First-principles data

Mo(110), with half a layer of O in threefold hollows (2×1), C atom (bonded to H and 2 C, and to Mo of the surface) of intact adsorbed (benzene)(1,3-cyclohexadiene)ruthenium, coverage 0.89 per nm² / PBEsol ΔSCF on r2SCAN+rVV10 geometries (remark: not checked against measurements; partly dissociated, with a bond stretched by over 18%; at best metastable, as a reacted form is lower) / core-level C 1s binding-energy shift (relative to C bonded to H, 2 C and Ru in gaseous Ru(C6H6)(chd), 1.41, 1.42 and 2.24 Å from its heavy neighbours, after adding the adsorbate-free surface's work function) -1.14 eV
reaction dmap* + NH3* → Hdmap* + NH2* on Ni(111), Hdmap: 1-dimethylamino-2-propanol, dmap: 1-dimethylamino-2-propoxide / optB88-vdW//rev-vdW-DF2 (remark: not checked against measurements) / energy of reaction with all species adsorbed separately 0.88 eV
3-hexyne adsorbed on amorphous SiO2 with 4.1 Si-CH3 per nm², coverage 0.69 per nm², reacted: C7H13 (with CH3 from the surface, on Si) / rev-vdW-DF2//r2SCAN+rVV10 (remark: not checked against measurements; one small patch, and a learned potential made the glass; other products may be lower) / E_ads for reactive adsorption from the gas phase (negative if exothermic) -1.52 eV
cubic indium sesquioxide, defect pair of a nitrogen dopant on an oxygen site and a nitrogen dopant on an oxygen site (N_O–N_O), charge +3, spin 1/2, about C1 symmetry, nucleus: In with 5 O at 2.09 to 2.20 Å and 1 N at 2.45 Å, 2.45 Å from the atom with the most spin / DD-PBE0 on HSE06 geometries / e²Qq/h of ¹¹⁵In 251 MHz / spin-up minus spin-down electron count in the atom's Voronoi cell 0.024 electrons